First-principles data

Compound  System  Functional  Remark  Result
amorphous indium gallium zinc oxide with an atomic ratio of In:Ga:Zn = 2:1:1  O atom (neighbours Ga at 1.88 Å (which has 4 O), Ga at 2.01 Å (4 O), Zn at 2.07 Å (4 O), In at 2.24 Å (5 O); 2.52 Å from the defect) at an O vacancy (charge +2; the missing O was bonded to 2 Ga and 1 Zn; nearest metals Ga at 1.8 Å, Zn at 1.9 Å, Ga at 2.7 Å, Ga at 2.7 Å and Ga at 3.4 Å), smeared by 1 eV, energy axis anchored to the peak position measured for ZnO  LAK with a full core hole on r2SCAN geometries  not checked against measurements; a learned potential made the glass  maximum cross-section σ_max of the 1st of 2 O K-edge absorption peaks 1.38 Mb; O K-edge XAS intensity at the top of peak 2 of 2 (as a cross section) 0.92 Mb
amorphous indium gallium zinc oxide with an atomic ratio of In:Ga:Zn = 10:1:1  O atom (of a hydroxyl; neighbours In at 2.14 Å (which has 5 O), In at 2.20 Å (6 O); H at 0.977 Å; 0.98 Å from the defect) at interstitial H (charge +1; as a hydroxyl; nearest metals In at 2.6 Å, Ga at 2.7 Å, In at 2.7 Å, In at 3.3 Å and In at 3.4 Å), smeared by 1 eV, energy axis anchored to the peak position measured for ZnO  r2SCAN with a full core hole  not checked against measurements; a learned potential made the glass; includes a lasting rearrangement of the glass  maximum cross-section σ_max of the 1st of 3 O K-edge absorption peaks 1.37 Mb; O K-edge XAS intensity at the top of peak 2 of 3 (as a cross section) 1.10 Mb; oxygen K-edge X-ray absorption cross section at peak 3 of 3 0.34 Mb
amorphous indium gallium zinc oxide with an atomic ratio of In:Ga:Zn = 4:2:3  O atom (neighbours Zn at 1.86 Å (which has 4 O), In at 2.04 Å (6 O), In at 2.05 Å (5 O)), quenched structure 6, no defects, broadening of 1 eV, energy axis shifted so the ZnO peak matches experiment  r2SCAN with half a core hole  not checked against measurements; a learned potential made the glass  maximum cross-section σ_max of the 1st of 4 O K-edge absorption peaks 1.03 Mb; O K-edge XAS intensity at the top of peak 2 of 4 (as a cross section) 0.92 Mb; oxygen K-edge X-ray absorption cross section at peak 3 of 4 0.98 Mb; oxygen K-edge X-ray absorption cross section at peak 4 of 4 0.58 Mb
In-Ga-O in the amorphous phase (In:Ga at. ratio 1:2)  O atom (neighbours Ga at 1.86 Å (which has 4 O), Ga at 1.88 Å (4 O), In at 2.10 Å (6 O); 2.23 Å from the defect) at an O vacancy (charge 0; the missing O was bonded to 3 In and 1 Ga; nearest metals In at 1.7 Å, Ga at 2.1 Å, In at 2.3 Å, In at 2.4 Å and Ga at 3.0 Å), smeared by 1 eV, energy axis anchored to the peak position measured for ZnO  r2SCAN with half a core hole  not checked against measurements; a learned potential made the glass  maximum cross-section σ_max of the 1st of 3 O K-edge absorption peaks 0.95 Mb; O K-edge XAS intensity at the top of peak 2 of 3 (as a cross section) 1.17 Mb; oxygen K-edge X-ray absorption cross section at peak 3 of 3 0.50 Mb
amorphous indium gallium zinc oxide with an atomic ratio of In:Ga:Zn = 1:2:1  O atom (neighbours Zn at 1.95 Å (which has 4 O), Ga at 1.95 Å (5 O), Ga at 2.02 Å (5 O), Zn at 2.03 Å (4 O)), quenched structure 8, no defects, broadening of 1 eV, energy axis shifted so the ZnO peak matches experiment  LAK with a full core hole on r2SCAN geometries  not checked against measurements; a learned potential made the glass  maximum cross-section σ_max of the 1st of 4 O K-edge absorption peaks 1.38 Mb; O K-edge XAS intensity at the top of peak 2 of 4 (as a cross section) 1.13 Mb; oxygen K-edge X-ray absorption cross section at peak 3 of 4 0.54 Mb; oxygen K-edge X-ray absorption cross section at peak 4 of 4 0.42 Mb
amorphous In-Zn oxide (In:Zn = 2:1)  O atom (of a hydroxyl; neighbours In at 2.16 Å (which has 6 O), In at 2.17 Å (5 O), In at 2.33 Å (5 O); H at 0.990 Å; 0.99 Å from the defect) at interstitial H (charge +1; as a hydroxyl; nearest metals In at 2.6 Å, In at 2.6 Å, In at 2.7 Å, Zn at 2.8 Å and Zn at 2.9 Å), 1 eV broadening, energy scale calibrated to ZnO's measured peak  LAK with a full core hole on r2SCAN geometries  not checked against measurements; a learned potential made the glass  absorption cross-section at the only O K-edge peak 1.46 Mb
amorphous indium gallium zinc oxide with an atomic ratio of In:Ga:Zn = 2:2:1  O atom (of a hydroxyl; neighbours Zn at 1.99 Å (which has 4 O), In at 2.12 Å (6 O), In at 2.55 Å (6 O); H at 0.985 Å; 0.98 Å from the defect) at interstitial H (charge +1; as a hydroxyl; nearest metals Zn at 2.5 Å, Zn at 2.7 Å, Ga at 2.8 Å, In at 2.8 Å and In at 2.9 Å), smeared by 1 eV, energy axis anchored to the peak position measured for ZnO  r2SCAN with a full core hole  not checked against measurements; a learned potential made the glass  absorption cross-section at the only O K-edge peak 1.42 Mb
low-density amorphous InGaZnO4 (5.24 g/cm³)  O atom (neighbours Zn at 1.89 Å (which has 4 O), Zn at 1.99 Å (4 O), In at 2.08 Å (5 O)), quenched structure 6, no defects, broadening of 1 eV, energy axis shifted so the ZnO peak matches experiment  r2SCAN with half a core hole  not checked against measurements; a learned potential made the glass  maximum cross-section σ_max of the 1st of 3 O K-edge absorption peaks 0.98 Mb; O K-edge XAS intensity at the top of peak 2 of 3 (as a cross section) 1.01 Mb; oxygen K-edge X-ray absorption cross section at peak 3 of 3 0.69 Mb
Ga-Zn-O in the amorphous phase (Ga:Zn at. ratio 5:1)  O atom (neighbours Ga at 1.85 Å (which has 4 O), Ga at 1.88 Å (5 O), Zn at 2.02 Å (4 O)), quenched structure 1, no defects, broadening of 1 eV, energy axis shifted so the ZnO peak matches experiment  r2SCAN with half a core hole  not checked against measurements; a learned potential made the glass  maximum cross-section σ_max of the 1st of 3 O K-edge absorption peaks 1.25 Mb; O K-edge XAS intensity at the top of peak 2 of 3 (as a cross section) 1.20 Mb; oxygen K-edge X-ray absorption cross section at peak 3 of 3 0.76 Mb
amorphous indium gallium zinc oxide with an atomic ratio of In:Ga:Zn = 1:1:4  mean spectrum of 8 random O atoms, quenched structure 6, no defects, broadening of 1 eV, energy axis shifted so the ZnO peak matches experiment  LAK with a full core hole on r2SCAN geometries  not checked against measurements; a learned potential made the glass  absorption cross-section at the only O K-edge peak 0.98 Mb
amorphous In-Ga-Zn oxide (In:Ga:Zn = 2:1:3)  O atom (neighbours Zn at 1.87 Å (which has 3 O), Zn at 1.98 Å (4 O), Zn at 2.04 Å (4 O), Zn at 2.07 Å (5 O); 2.93 Å from the defect) at an O vacancy (charge +2; the missing O was bonded to 2 Ga and 1 Zn; nearest metals Ga at 1.4 Å, Zn at 2.2 Å, Ga at 2.5 Å, Zn at 2.7 Å and Zn at 2.8 Å), 1 eV broadening, energy scale calibrated to ZnO's measured peak  LAK with a full core hole on r2SCAN geometries  not checked against measurements; a learned potential made the glass; includes a lasting rearrangement of the glass  maximum cross-section σ_max of the 1st of 3 O K-edge absorption peaks 0.95 Mb; O K-edge XAS intensity at the top of peak 2 of 3 (as a cross section) 1.06 Mb; oxygen K-edge X-ray absorption cross section at peak 3 of 3 0.48 Mb
amorphous indium gallium zinc oxide with an atomic ratio of In:Ga:Zn = 2:3:1  O atom (neighbours Ga at 1.82 Å (which has 4 O), Ga at 1.88 Å (4 O), In at 2.23 Å (6 O); 1.76 Å from the defect) at an O vacancy (charge +2; the missing O was bonded to 1 In and 2 Ga; nearest metals Ga at 1.9 Å, Ga at 2.3 Å, In at 2.5 Å, In at 3.0 Å and Ga at 3.2 Å), smeared by 1 eV, energy axis anchored to the peak position measured for ZnO  r2SCAN with a full core hole  not checked against measurements; a learned potential made the glass  maximum cross-section σ_max of the 1st of 3 O K-edge absorption peaks 1.37 Mb; O K-edge XAS intensity at the top of peak 2 of 3 (as a cross section) 0.67 Mb; oxygen K-edge X-ray absorption cross section at peak 3 of 3 0.62 Mb
Ga-Zn-O in the amorphous phase (Ga:Zn at. ratio 2:1)  O atom (neighbours Zn at 1.85 Å (which has 4 O), Ga at 1.86 Å (4 O), Ga at 1.88 Å (4 O)), quenched structure 8, no defects, broadening of 1 eV, energy axis shifted so the ZnO peak matches experiment  r2SCAN with half a core hole  not checked against measurements; a learned potential made the glass  maximum cross-section σ_max of the 1st of 2 O K-edge absorption peaks 1.20 Mb; O K-edge XAS intensity at the top of peak 2 of 2 (as a cross section) 0.51 Mb
amorphous Ga-Zn oxide (Ga:Zn = 1:2)  O atom (neighbours Zn at 1.91 Å (which has 4 O), Ga at 1.95 Å (5 O), Zn at 2.01 Å (4 O), Zn at 2.02 Å (5 O)), defect-free, quenched sample 4, 1 eV broadening, energy scale calibrated to ZnO's measured peak  r2SCAN with a full core hole  not checked against measurements; a learned potential made the glass  maximum cross-section σ_max of the 1st of 3 O K-edge absorption peaks 1.18 Mb; O K-edge XAS intensity at the top of peak 2 of 3 (as a cross section) 0.91 Mb; oxygen K-edge X-ray absorption cross section at peak 3 of 3 0.78 Mb
amorphous In-Ga-Zn oxide (In:Ga:Zn = 2:1:2)  O atom (neighbours Zn at 1.99 Å (which has 4 O), In at 2.18 Å (4 O), In at 2.24 Å (5 O), In at 2.31 Å (6 O)), defect-free, quenched sample 6, 1 eV broadening, energy scale calibrated to ZnO's measured peak  r2SCAN with half a core hole  not checked against measurements; a learned potential made the glass  maximum cross-section σ_max of the 1st of 2 O K-edge absorption peaks 0.93 Mb; O K-edge XAS intensity at the top of peak 2 of 2 (as a cross section) 1.12 Mb
Ga-Zn-O in the amorphous phase (Ga:Zn at. ratio 1:5)  O atom (neighbours Ga at 1.87 Å (which has 4 O), Zn at 2.00 Å (4 O), Zn at 2.06 Å (3 O), Zn at 2.08 Å (4 O)), quenched structure 1, no defects, broadening of 1 eV, energy axis shifted so the ZnO peak matches experiment  LAK with a full core hole on r2SCAN geometries  not checked against measurements; a learned potential made the glass  maximum cross-section σ_max of the 1st of 2 O K-edge absorption peaks 1.12 Mb; O K-edge XAS intensity at the top of peak 2 of 2 (as a cross section) 1.13 Mb
In-Ga-O in the amorphous phase (In:Ga at. ratio 3:1)  O atom (of a hydroxyl; neighbours In at 2.18 Å (which has 6 O), In at 2.20 Å (6 O), In at 2.24 Å (6 O); H at 1.022 Å; 1.02 Å from the defect) at interstitial H (charge +1; as a hydroxyl; nearest metals In at 2.4 Å, In at 2.4 Å, In at 2.8 Å, In at 2.9 Å and In at 2.9 Å), smeared by 1 eV, energy axis anchored to the peak position measured for ZnO  LAK with a full core hole on r2SCAN geometries  not checked against measurements; a learned potential made the glass  maximum cross-section σ_max of the 1st of 2 O K-edge absorption peaks 0.78 Mb; O K-edge XAS intensity at the top of peak 2 of 2 (as a cross section) 1.43 Mb
amorphous indium gallium zinc oxide with an atomic ratio of In:Ga:Zn = 4:1:1  O atom (neighbours Zn at 2.00 Å (which has 4 O), In at 2.14 Å (6 O), In at 2.18 Å (6 O), In at 2.18 Å (5 O)), quenched structure 5, no defects, broadening of 1 eV, energy axis shifted so the ZnO peak matches experiment  r2SCAN with half a core hole  not checked against measurements; a learned potential made the glass  maximum cross-section σ_max of the 1st of 3 O K-edge absorption peaks 0.87 Mb; O K-edge XAS intensity at the top of peak 2 of 3 (as a cross section) 0.81 Mb; oxygen K-edge X-ray absorption cross section at peak 3 of 3 0.94 Mb
amorphous indium gallium zinc oxide with an atomic ratio of In:Ga:Zn = 1:4:1  O atom (neighbours Ga at 1.82 Å (which has 5 O), Zn at 1.92 Å (4 O), Zn at 2.03 Å (5 O)), quenched structure 5, no defects, broadening of 1 eV, energy axis shifted so the ZnO peak matches experiment  LAK with a full core hole on r2SCAN geometries  not checked against measurements; a learned potential made the glass  maximum cross-section σ_max of the 1st of 2 O K-edge absorption peaks 1.15 Mb; O K-edge XAS intensity at the top of peak 2 of 2 (as a cross section) 0.72 Mb
In-Ga-O in the amorphous phase (In:Ga at. ratio 1:1)  O atom (neighbours In at 2.07 Å (which has 6 O), In at 2.08 Å (6 O), In at 2.11 Å (6 O)), quenched structure 7, no defects, broadening of 1 eV, energy axis shifted so the ZnO peak matches experiment  r2SCAN with half a core hole  not checked against measurements; a learned potential made the glass  maximum cross-section σ_max of the 1st of 3 O K-edge absorption peaks 0.80 Mb; O K-edge XAS intensity at the top of peak 2 of 3 (as a cross section) 0.98 Mb; oxygen K-edge X-ray absorption cross section at peak 3 of 3 0.54 Mb
amorphous In-Ga-Zn oxide (In:Ga:Zn = 1:3:6)  O atom (of a hydroxyl; neighbours Zn at 1.96 Å (which has 4 O), Zn at 2.00 Å (4 O), Zn at 2.21 Å (4 O); H at 0.979 Å; 0.98 Å from the defect) at interstitial H (charge +1; as a hydroxyl; nearest metals Zn at 2.4 Å, Zn at 2.4 Å, Zn at 2.6 Å, Ga at 2.8 Å and Zn at 2.8 Å), 1 eV broadening, energy scale calibrated to ZnO's measured peak  LAK with a full core hole on r2SCAN geometries  not checked against measurements; a learned potential made the glass; includes a lasting rearrangement of the glass  absorption cross-section at the only O K-edge peak 1.44 Mb
amorphous In-Ga-Zn oxide (In:Ga:Zn = 3:2:1)  O atom (neighbours Ga at 1.86 Å (which has 4 O), In at 2.16 Å (5 O), In at 2.46 Å (6 O); 2.06 Å from the defect) at an O vacancy (charge +2; the missing O was bonded to 2 In and 1 Ga; nearest metals Ga at 2.1 Å, In at 2.4 Å, In at 2.4 Å, In at 3.5 Å and Ga at 3.7 Å), 1 eV broadening, energy scale calibrated to ZnO's measured peak  r2SCAN with half a core hole  not checked against measurements; a learned potential made the glass  absorption cross-section at the only O K-edge peak 1.19 Mb
In-Zn-O in the amorphous phase (In:Zn at. ratio 1:2)  O atom (neighbours Zn at 1.89 Å (which has 4 O), In at 2.06 Å (6 O), In at 2.09 Å (6 O)), quenched structure 5, no defects, broadening of 1 eV, energy axis shifted so the ZnO peak matches experiment  r2SCAN with a full core hole  not checked against measurements; a learned potential made the glass  maximum cross-section σ_max of the 1st of 3 O K-edge absorption peaks 0.80 Mb; O K-edge XAS intensity at the top of peak 2 of 3 (as a cross section) 0.88 Mb; oxygen K-edge X-ray absorption cross section at peak 3 of 3 0.40 Mb
In-Zn-O in the amorphous phase (In:Zn at. ratio 5:1)  O atom (neighbours In at 2.12 Å (which has 5 O), In at 2.19 Å (4 O), In at 2.33 Å (5 O), Zn at 2.37 Å (4 O); 2.43 Å from the defect) at an O vacancy (charge +2; the missing O was bonded to 3 In; nearest metals In at 2.3 Å, In at 2.5 Å, In at 2.8 Å, In at 3.2 Å and In at 3.2 Å), smeared by 1 eV, energy axis anchored to the peak position measured for ZnO  LAK with a full core hole on r2SCAN geometries  not checked against measurements; a learned potential made the glass  maximum cross-section σ_max of the 1st of 3 O K-edge absorption peaks 1.26 Mb; O K-edge XAS intensity at the top of peak 2 of 3 (as a cross section) 0.37 Mb; oxygen K-edge X-ray absorption cross section at peak 3 of 3 0.41 Mb
In-Zn-O in the amorphous phase (In:Zn at. ratio 1:5)  O atom (neighbours Zn at 2.04 Å (which has 4 O), Zn at 2.06 Å (4 O), Zn at 2.07 Å (4 O), In at 2.36 Å (6 O), In at 2.52 Å (6 O)), quenched structure 5, no defects, broadening of 1 eV, energy axis shifted so the ZnO peak matches experiment  r2SCAN with half a core hole  not checked against measurements; a learned potential made the glass  maximum cross-section σ_max of the 1st of 2 O K-edge absorption peaks 1.08 Mb; O K-edge XAS intensity at the top of peak 2 of 2 (as a cross section) 1.31 Mb
Ga-Zn-O in the amorphous phase (Ga:Zn at. ratio 1:1)  O atom (of a hydroxyl; neighbours Ga at 1.88 Å (which has 5 O), Zn at 2.12 Å (4 O); H at 0.970 Å; 0.97 Å from the defect) at interstitial H (charge +1; as a hydroxyl; nearest metals Ga at 2.4 Å, Zn at 2.7 Å, Ga at 2.8 Å, Zn at 2.8 Å and Ga at 3.4 Å), smeared by 1 eV, energy axis anchored to the peak position measured for ZnO  r2SCAN with half a core hole  not checked against measurements; a learned potential made the glass  maximum cross-section σ_max of the 1st of 2 O K-edge absorption peaks 1.35 Mb; O K-edge XAS intensity at the top of peak 2 of 2 (as a cross section) 0.99 Mb
amorphous In-Ga-Zn oxide (In:Ga:Zn = 1:3:2)  O atom (of a hydroxyl; neighbours Ga at 1.95 Å (which has 4 O), Zn at 2.00 Å (5 O), Zn at 2.22 Å (4 O); H at 1.003 Å; 1.0 Å from the defect) at interstitial H (charge +1; as a hydroxyl; nearest metals Ga at 2.3 Å, Zn at 2.4 Å, Zn at 2.5 Å, Zn at 2.7 Å and Ga at 2.9 Å), 1 eV broadening, energy scale calibrated to ZnO's measured peak  r2SCAN with a full core hole  not checked against measurements; a learned potential made the glass; includes a lasting rearrangement of the glass  maximum cross-section σ_max of the 1st of 3 O K-edge absorption peaks 1.37 Mb; O K-edge XAS intensity at the top of peak 2 of 3 (as a cross section) 1.11 Mb; oxygen K-edge X-ray absorption cross section at peak 3 of 3 0.55 Mb
amorphous indium gallium zinc oxide with an atomic ratio of In:Ga:Zn = 3:1:2  O atom (of a hydroxyl; neighbours In at 2.25 Å (which has 5 O), In at 2.27 Å (5 O), In at 2.51 Å (7 O); H at 0.979 Å; 0.98 Å from the defect) at interstitial H (charge +1; as a hydroxyl; nearest metals Zn at 2.5 Å, In at 2.5 Å, In at 2.8 Å, In at 2.9 Å and Ga at 2.9 Å), smeared by 1 eV, energy axis anchored to the peak position measured for ZnO  r2SCAN with a full core hole  not checked against measurements; a learned potential made the glass  maximum cross-section σ_max of the 1st of 2 O K-edge absorption peaks 1.04 Mb; O K-edge XAS intensity at the top of peak 2 of 2 (as a cross section) 1.04 Mb
In-Ga-O in the amorphous phase (In:Ga at. ratio 1:5)  O atom (neighbours Ga at 1.81 Å (which has 4 O), Ga at 1.91 Å (4 O), Ga at 2.01 Å (6 O); 3.63 Å from the defect) at an O vacancy (charge 0; the missing O was bonded to 3 Ga; nearest metals Ga at 1.4 Å, Ga at 1.8 Å, Ga at 2.2 Å, Ga at 3.4 Å and Ga at 3.4 Å), smeared by 1 eV, energy axis anchored to the peak position measured for ZnO  r2SCAN with a full core hole  not checked against measurements; a learned potential made the glass  maximum cross-section σ_max of the 1st of 4 O K-edge absorption peaks 1.18 Mb; O K-edge XAS intensity at the top of peak 2 of 4 (as a cross section) 0.74 Mb; oxygen K-edge X-ray absorption cross section at peak 3 of 4 1.26 Mb; oxygen K-edge X-ray absorption cross section at peak 4 of 4 0.57 Mb
amorphous indium gallium zinc oxide with an atomic ratio of In:Ga:Zn = 3:1:1  mean spectrum of 64 random O atoms, non-defective, convolved with a 1 eV broadening function, energies calibrated using the peak observed for ZnO  r2SCAN with a full core hole  not checked against measurements; a learned potential made the glass  maximum cross-section σ_max of the 1st of 2 O K-edge absorption peaks 0.94 Mb; O K-edge XAS intensity at the top of peak 2 of 2 (as a cross section) 0.75 Mb
amorphous In-Ga oxide (In:Ga = 2:1)  O atom (neighbours In at 2.16 Å (which has 5 O), In at 2.21 Å (6 O), In at 2.22 Å (6 O), In at 2.31 Å (5 O)), defect-free, quenched sample 3, 1 eV broadening, energy scale calibrated to ZnO's measured peak  LAK with a full core hole on r2SCAN geometries  not checked against measurements; a learned potential made the glass  maximum cross-section σ_max of the 1st of 3 O K-edge absorption peaks 1.44 Mb; O K-edge XAS intensity at the top of peak 2 of 3 (as a cross section) 0.67 Mb; oxygen K-edge X-ray absorption cross section at peak 3 of 3 0.33 Mb
In-Zn-O in the amorphous phase (In:Zn at. ratio 1:3)  O atom (of a hydroxyl; neighbours Zn at 2.01 Å (which has 4 O), In at 2.10 Å (5 O), In at 2.54 Å (6 O); H at 0.997 Å; 1.0 Å from the defect) at interstitial H (charge +1; as a hydroxyl; nearest metals Zn at 2.3 Å, Zn at 2.5 Å, In at 2.8 Å, In at 2.8 Å and In at 3.0 Å), smeared by 1 eV, energy axis anchored to the peak position measured for ZnO  r2SCAN with half a core hole  not checked against measurements; a learned potential made the glass; includes a lasting rearrangement of the glass  maximum cross-section σ_max of the 1st of 4 O K-edge absorption peaks 0.51 Mb; O K-edge XAS intensity at the top of peak 2 of 4 (as a cross section) 1.22 Mb; oxygen K-edge X-ray absorption cross section at peak 3 of 4 1.08 Mb; oxygen K-edge X-ray absorption cross section at peak 4 of 4 1.01 Mb